Calculated properties

beryllium magnesium zinc telluride (BeMg₂Zn₂Te₅) [R3m, #160], uniaxial [11̄00] strain of +2.4% / r²SCAN / E_strained − E_unstrained 2.876 meV per atom / axial stress under uniaxial loading (tensile positive) 1.306 GPa
Hg₃MgS₂Te₂ [Pm, #6], (001) biaxial strain, ε∥ = +1.6%, ε⊥ = 0 / GGA-PBEsol / E_strained − E_unstrained 4.574 meV per atom / avg. in-plane stress (+ = tension) 1.516 GPa
infinite-layer LaNiO₂, (001) biaxial strain, ε = -1.6% / HSEsol (remark: doubtful) / E_strained − E_unstrained 7.685 meV per atom / avg. in-plane stress (+ = tension) -6.778 GPa
AlGa₂PSb₂ [P3m1, #156], (101̄0) biaxial strain, ε∥ = +2%, ε⊥ = 0 / HISS / E_strained − E_unstrained 10.36 meV per atom / avg. in-plane stress (+ = tension) 3.081 GPa